diffusion of the Al vacancy along the (101)[010] symmetric tilt grain boundary in θ-CuAl2 by RPBE (remark: not checked against measurements; a lower structure of the clean boundary exists) => segregation energy relative to the same defect in bulk CuAl2 (negative = favourable) -0.50 eV